Simulation summary

| compound | symmetry | case | method | result | measured |
|---|---|---|---|---|---|
| FrLiSO3·2H2O | Cm | - | DFT-HSE06 | calculated smallest direct band-gap energy Eg,dir 6.05 eV; bandgap calculated with spin–orbit coupling (SOC) 5.54 eV; calculated direct band gap with SOC 6.04 eV | - |
| Sr2AgGa3Sn4 | No. 115 | - | DFT-r2SCAN | density of states at the Fermi energy including spin-orbit interaction 0.28 per eV per atom | - |
| MoCrPt6 | No. 123 | - | r²SCAN + SOC | MAE per unit volume -2.37 MJ/m³; magnetocrystalline anisotropy energy -1.8 meV per magnetic atom; magnetic polarization J (spin only) 0.45 T | - |
| Cu2BeGeSe4 | No. 121 | - | DFT-r2SCAN | absolute value of eQV_zz/h at the beryllium nucleus 0.068 MHz; highest-frequency Be NQR line 0.034 MHz; Vzz(Ge) 2.17 ×10²¹ V/m²; asymmetry parameter of the electric field gradient at Ge 0.00; absolute value of eQV_zz/h at the germanium nucleus 10.3 MHz; highest-frequency Ge NQR line 1.71 MHz | - |
| NaHfAsSe | No. 160 | - | r²SCAN + SOC | band gap Eg including spin-orbit coupling (r2SCAN) 0.58 eV | - |
| Cs4Mn3SnBr12 | No. 229 | 119Sn Mössbauer spectrum | r²SCAN+rVV10 | Sn Mössbauer shift δ (w.r.t. CaSnO3 or SnO2) 4.15 mm/s; electric quadrupole splitting at the tin nucleus 0.00 mm/s | - |
| Na2BaSiO4 | No. 121 | - | r²SCAN shifted to the HSE06 gap | energy at which direct absorption first reaches 1 per micrometre 6.38 eV; calculated blueshift of the absorption onset from the bandgap 0.64 eV; energy at which direct absorption first reaches 10 per micrometre 6.93 eV; absorption coefficient at 589 nm from direct transitions 0.00 per μm; limiting efficiency of a 0.5-micrometre-thick solar cell based on the direct absorption spectrum 0.0 % | - |
| KEuPS4 | No. 11 | - | r²SCAN+rVV10 | b-axis electron effective mass 0.61 m_0; effective electron mass at 20° to the a direction 0.89 m_0; electron effective mass along a direction 4° from [101] 2.0 m_0 | - |
| C15H11Cl2NO2 | No. 2 | - | r²SCAN+rVV10 | mean atoms-in-molecules (AIM) charge on C 0.19 e; mean atoms-in-molecules (AIM) charge on H 0.13 e; mean atoms-in-molecules (AIM) charge on O -1.20 e; mean atoms-in-molecules (AIM) charge on N -1.36 e; mean atoms-in-molecules (AIM) charge on Cl -0.27 e | - |
| CsTl2SF | No. 11 | - | r²SCAN+rVV10 shifted to the HSE06 gap | static refractive index n(0) 2.45; optical permittivity ε_opt 6.00; index of refraction n for 589 nm light 2.87; long-wavelength birefringence 0.384; birefringence Δn at 589 nm 0.815; energy at which direct absorption first reaches 1 per micrometre 1.97 eV | - |
| ZrRhAg2 | No. 139 | - | DFT-r2SCAN | Fermi-level DOS projected onto Zr 4d orbitals (per eV per Zr atom) 0.47; Fermi-level DOS projected onto Rh 4d orbitals (per eV per Rh atom) 0.15; Fermi-level DOS projected onto Ag 4d orbitals (per eV per Ag atom) 0.026 | - |
| LiPbGdSe3 | No. 12 | - | r²SCAN+rVV10 | mean atoms-in-molecules (AIM) charge on Li 0.90 e; mean atoms-in-molecules (AIM) charge on Pb 1.03 e; mean atoms-in-molecules (AIM) charge on Gd 1.84 e; mean atoms-in-molecules (AIM) charge on Se -1.25 e | - |
| C4H14N2O10Te2V2 | No. 2 | - | r²SCAN+U+rVV10 | pressure derivative of the band gap -123 meV/GPa; calculated band-gap deformation potential dE_g/d ln V 2.96 eV; calculated volume deformation potential of the minimum direct band gap 2.79 eV; bulk modulus 24.1 GPa | - |
| Pb2TeS | No. 166 | - | r²SCAN+rVV10 | mh* (ab plane) 0.15 m_0; effective mass of holes in the c direction 0.18 m_0 | - |
| neodymium aluminum borate | No. 155 | - | DFT-r2SCAN | modulus of rigidity (G) 86.7 GPa; Young modulus 227 GPa; Poisson's ratio ν 0.31; crystal density 4.15 g/cc; bulk modulus 191 GPa; universal anisotropy index (5G_V/GR + KV/KR − 6) 0.67 | density 4.15 g/cm³ (huntite, from lattice constants) |
| N-melilite (Y2Si3O3N4) | - | - | DFT-r2SCAN | elastic tensor component C11 325 GPa; elastic tensor component C12 126 GPa; elastic tensor component C13 87.9 GPa; elastic tensor component C33 293 GPa; elastic tensor component C44 86.6 GPa; elastic tensor component C66 128 GPa | - |
| Cs2BeS2 | P21/c | - | DFT-r2SCAN | r2SCAN Eg w/o SOC 3.38 eV | - |
| PbSeCl | No. 12 | - | r²SCAN+rVV10 | convex hull distance ΔE_hull 57 meV per atom; E_coh 3.27 eV per atom; crystal density 6.04 g/cc; formation energy per atom including spin-orbit coupling -0.815 eV per atom | - |
| Sc5Zr4Ag | No. 123 | - | DFT-r2SCAN | mean atoms-in-molecules (AIM) charge on Sc 1.11 e; mean atoms-in-molecules (AIM) charge on Zr -1.04 e; mean atoms-in-molecules (AIM) charge on Ag -1.41 e | - |
| KFePO4 | No. 14 | - | DFT-HSE06 | calculated smallest direct band-gap energy Eg,dir 3.75 eV | - |
| actinium dihydride | No. 225 | - | DFT-r2SCAN | density of states at the Fermi energy including spin-orbit interaction 0.29 per eV per atom | - |
| CsMoO2(PO4) | No. 70 | - | r²SCAN shifted to the HSE06 gap | energy at which direct absorption first reaches 1 per micrometre 4.38 eV; calculated blueshift of the absorption onset from the bandgap 0.07 eV; energy at which direct absorption first reaches 10 per micrometre 4.64 eV; absorption coefficient at 589 nm from direct transitions 0.00 per μm; limiting efficiency of a 0.5-micrometre-thick solar cell based on the direct absorption spectrum 0.0 % | - |
| Ba12Pd6Sb | No. 204 | - | DFT-r2SCAN | ΔEf -0.54 eV per atom | - |
| CsRb4CuO2Se | P4/mmm | - | DFT-r2SCAN | r2SCAN Eg w/o SOC 1.20 eV | - |
| PtTeCl2 | No. 11 | - | r²SCAN+rVV10 | 5d-projected electron count per Pt site in the occupied bands 8.8; normalized first moment of the occupied Pt 5d projected density of states about the VBM -2.57 eV; 5s-projected electron count per Te site in the occupied bands 1.9; normalized first moment of the occupied Te 5s projected density of states about the VBM -10.97 eV; 5p-projected electron count per Te site in the occupied bands 3.5; normalized first moment of the occupied Te 5p projected density of states about the VBM -3.62 eV | - |
| BiSbCl6 | No. 1 | - | r²SCAN+rVV10 | calculated Eg 2.92 eV | - |
| LiSr2Ge3 | No. 69 | - | DFT-r2SCAN | calculated Eg 0.00 eV | - |
| MgPt7Ge2 | No. 139 | - | DFT-r2SCAN | K0 201 GPa | - |
| BaVWO6 | No. 5 | - | r²SCAN+U | valence-band effective DOS at 300 K 7.8e+20 per cm³; energy offset ΔE to the next same-spin valence band 1.46 eV; absolute VBM↑–VBM↓ separation 1.47 eV | - |
| Sr2CaAu2 | P4/mbm | - | DFT-r2SCAN | mean atoms-in-molecules (AIM) charge on Sr 1.29 e; mean atoms-in-molecules (AIM) charge on Ca 0.82 e; mean atoms-in-molecules (AIM) charge on Au -1.70 e | - |
| Nb5Ru4Si4 | No. 87 | - | DFT-r2SCAN | imaginary part of the interband dielectric function at 3 eV 19; imaginary part of the interband dielectric function at 5 eV 9.6 | - |
| Ag5InTe6 | No. 12 | - | r²SCAN+rVV10 | density of states at the Fermi energy including spin-orbit interaction 0.39 per eV per atom | - |